Computed values

We ran r²SCAN on Ta3NbV4Al4 [Pmm2] and found that its enthalpy of formation is -0.25 eV per atom.

We ran SCAN on BaMgTe2 [R3m] and found that its atomic volume is 34.0 Å3/atom.

We ran LDA on Ga2TeS [P63mc] and found that its lowest optical phonon frequency at Γ (imaginary shown as negative) is 18.96 cm⁻¹.

We ran HSE06 on Be2Zn2Se3S [Cm] and found that its theoretical bandgap energy is 3.47 eV.

When BeZn3Te4 [P-43m] (+1.5% (001) biaxial strain) is calculated with TM, the theoretical bandgap energy is 1.90 eV.

We ran r2SCAN+D3(BJ)-ATM on ZnInAlS4 [I-4] (+3% biaxial strain in the (100) plane) and found that its direction-averaged optical dielectric constant is 5.051 and its static refractive index n(0) averaged over directions is 2.247.

When Y3Fe2Cd [P4/mmm] is calculated with PET-OMat-S (machine-learned potential), the atomic volume is 21.5 Å3/atom.

We ran r2SCAN+D3(BJ) on I8BrCl3 [P1] (remark: doubtful: it relaxed to a cell whose proportions differ from the given one's by over 8%) and found that its effective mass of electrons is 0.83 mₑ.

In the lab, CuI (F-43m) shows a band gap of 3.0 eV. We ran RS-DDH on beta-CuI [P-3m1] and found that its theoretical bandgap energy is 3.29 eV.

When Ru4As6BiP [Cm] is calculated with PET-OMAD-S (machine-learned potential), the shear modulus (VRH average) is 89.93 GPa, the Young's modulus (Voigt–Reuss–Hill average) is 223.6 GPa, the frequency of the highest optical mode at Γ in the computed cell is 341.3 cm⁻¹, the enthalpy of mixing ΔH_mix from the Pm end members Ru2As3P and Ru2As3Bi is 13.54 meV/atom, the Poisson's ratio (Hill) is 0.243 and the isotropic aggregate V_P is 5.475 km/s.

When Ba5Sb2OTe [P4/mmm] is calculated with r²SCAN (remark: without LO-TO splitting), the highest optical phonon frequency at Γ is 225 cm⁻¹.

We ran LDA on MoSiGe [P3_212] and found that its atomic volume is 13.8 Å3/atom.

We ran r²SCAN on RuPtGaAl [F-43m] and found that its lowest optical phonon frequency at Γ (imaginary shown as negative) is 158.8 cm⁻¹, its electron-phonon coupling constant λ is 0.228 and its conduction-electron mean free path at 300 K is 30.40 nm.

When RhAg2 [I4/mmm] is calculated with HSEsol, the average DOS within approximately ±0.2 eV of the Fermi level is 0.392 states/eV per atom, the spin polarization near the Fermi level is -35.09 % and the highest spin magnetic moment among all atomic sites is 1.183 μB.

We ran SevenNet-l3i5 (machine-learned potential) on Sr2YAgSe4 [P2/m] and found that its bulk modulus B is 49 GPa.

We ran LDA on Mg2ZnI6 [C2/m] and found that its effective mass of electrons is 0.62 mₑ.